First-principles data

According to ωB97M-V/SMD//B3LYP-D4, the breaking of the Si-N bond of the SiN_x model cluster Si(NH2)2F-NHSiH3 by the HF/H3O⁺ pair in water (3 extra explicit H2O, [preassociated etchant] = 1 M, associative mechanism) (remark: this method missed its lab check) has a ΔG(isolated reactants → TS4 with 2 H transfers) at 25 °C of -90.9 kJ mol⁻¹, a free energy of the adduct INT4 relative to the isolated reactants at 25 °C of -147.7 kJ mol⁻¹, a G(TS5, Si–N cleavage) − G(separated reactants) at 25 °C of -121.0 kJ mol⁻¹ and a ΔG(separated reactants → product complex) at 25 °C of -162.5 kJ mol⁻¹.
According to LC-ωPBE-D3(BJ)/SMD//B3LYP-D4, HF2⁻ attack on a Si(NH2)3-NHSi(CH3)3 cluster representing SiCN with Si–N bond rupture in aqueous medium (associative pathway, 3 additional explicit waters, etchant concentration 1 mol/L) (remark: this method missed its lab check) has a ΔG(TS4) vs. separated reactants (Si–N cleavage, 25 °C) of 16.1 kJ mol⁻¹ and a ΔG(separated reactants → product complex) at 25 °C of -12.7 kJ mol⁻¹.
At the PBE0-D3(BJ)/SMD//B3LYP-D4 level, the aqueous cleavage of the Si-O bond of SiF2-O in the ring SiF2O(SiH2O)3 (a cluster model of SiO2) by acid hydrolysis with H3O⁺ (associative pathway, 3 additional explicit waters, etchant concentration 1 mol/L) (remark: this method missed its lab check; in ωB97M-V/SMD it lies below a neighboring minimum, so is no barrier from that side; probably too high, as the hydronium must stay beside the bond) shows a ΔG(TS4) vs. separated reactants (Si–O cleavage, 25 °C) of 77.9 kJ mol⁻¹.
According to ωB97M-V/SMD//B3LYP-D4, the aqueous cleavage of the Si-F bond of SiF3-F by HO2⁻ (keeping its O-O bond) (associative pathway, 3 additional explicit waters, etchant concentration 1 mol/L) (remark: this method missed its lab check) has a Gibbs energy of the fourth transition state relative to the separated reactants (Si-F breaks and 3 H transfers, 25 °C) of -34.2 kJ/mol and a ΔG(separated reactants → product complex) at 25 °C of -60.4 kJ mol⁻¹.
At the PBE0-D3(BJ)/SMD//B3LYP-D4 level, the aqueous cleavage of the Si-N bond of Si(NH2)2F-NHSiH3 (a cluster model of silicon nitride) by acetic acid (associative pathway, 3 additional explicit waters, etchant concentration 1 mol/L) (remark: this method missed its lab check) shows a ΔG (separated reactants → TS4, Si–O bond forms, T = 25 °C) of -8.7 kJ mol⁻¹, a free energy of the adduct INT4 relative to the isolated reactants at 25 °C of -39.6 kJ mol⁻¹, a free energy of intermediate 5 (adduct) at 25 °C with respect to the separated reactants of -8.0 kJ mol⁻¹, a Gibbs energy of the sixth transition state relative to the separated reactants (H transfer, 25 °C) of -6.0 kJ/mol, a G(Int6, adduct) − G(separated reactants) at 25 °C of -7.4 kJ mol⁻¹ and a Gibbs energy of the seventh transition state relative to the separated reactants (Si-N breaks, 25 °C) of 9.6 kJ/mol.
At the ωB97M-V/SMD//B3LYP-D4 level, the Ge-Si oxidation reaction of Ge(OH)3-SiH3 (a molecular model of SiGe) with aqueous peroxyacetic acid (1 M etchant, +3 explicit H2O, multi-step oxidation) (remark: this method missed its lab check) shows a Gibbs energy of the fourth transition state relative to the separated reactants (Ge-O forms, O-O breaks and H transfer, 25 °C) of 35.0 kJ/mol and a ΔG(separated reactants → product complex) at 25 °C of -434.2 kJ mol⁻¹.
According to LC-ωPBE-D3(BJ)/SMD//B3LYP-D4, H2F3⁻-mediated Si–N bond breaking in the Si(NH2)2(OH)-NHSiH3 cluster model of silicon nitride in water (associative pathway, 3 additional explicit waters, etchant concentration 1 mol/L) (remark: this method missed its lab check; in ωB97M-V/SMD it lies below a neighboring minimum, so is no barrier from that side) has a Gibbs free energy change at 25 °C from the separated reactants to transition state 4 (H-transfer step) of -39.7 kJ mol⁻¹.
At the DLPNO-CCSD(T)/CBS//B3LYP-D4 plus ωB97M-V/SMD solvation level, water attack on cluster-modeled SiO2 (Si(OH)2F-OSiH3) with Si-O bond rupture in aqueous solution (model with 3 extra explicit waters, reacting associatively in pure water) (remark: this method missed its lab check) shows a ΔG(TS4) vs. separated reactants (Si–O cleavage, 25 °C) of 60.0 kJ mol⁻¹ and a ΔG(separated reactants → product complex) at 25 °C of 26.0 kJ mol⁻¹.
According to ωB97M-V/SMD//B3LYP-D4, Si–O bond cleavage in Si(OSiH3)F2-OSiH3 (a cluster model of SiO2) by HF in aqueous solution (associative pathway, 4 additional explicit waters, etchant concentration 1 mol/L) (remark: this method missed its lab check) has a ΔG(TS4) vs. separated reactants (Si–O cleavage, 25 °C) of 34.3 kJ mol⁻¹ and a ΔG(separated reactants → product complex) at 25 °C of 27.1 kJ mol⁻¹.
At the LC-ωPBE-D3(BJ)/SMD//B3LYP-D4 level, the aqueous-phase H3O⁺-promoted hydrolysis of the Si–O linkage in a Si(NH2)(OH)2-OSiH3 cluster representing silicon oxynitride (associative pathway, 3 additional explicit waters, etchant concentration 1 mol/L) (remark: this method missed its lab check) shows a ΔG(TS4) vs. separated reactants (Si–O cleavage, 25 °C) of 25.2 kJ mol⁻¹ and a ΔG(separated reactants → product complex) at 25 °C of 12.8 kJ mol⁻¹.
At the PBE0-D3(BJ)/SMD//B3LYP-D4 level, the aqueous cleavage of the Si-O bond of Si(NHSiH3)2(OH)-OSiH3 (a cluster model of silicon oxynitride) by HF with H3O⁺ (3 further explicit waters, etchant at 1 mol/L, its parts already together, associative path) (remark: this method missed its lab check; in ωB97M-V/SMD it lies below a neighboring minimum, so is no barrier from that side) shows a ΔG(isolated reactants → TS4 with 2 H transfers) at 25 °C of 2.1 kJ mol⁻¹.
According to LC-ωPBE-D3(BJ)/SMD//B3LYP-D4, the aqueous cleavage of the Si-O bond of SiF3-OGe(OH)3 (a cluster model of SiGe's oxide) by HF with H3O⁺ (3 further explicit waters, etchant at 1 mol/L, its parts already together, associative path) (remark: this method missed its lab check) has a ΔG(TS4) vs. separated reactants (Si–O cleavage, 25 °C) of 33.9 kJ mol⁻¹ and a ΔG(separated reactants → product complex) at 25 °C of 23.1 kJ mol⁻¹.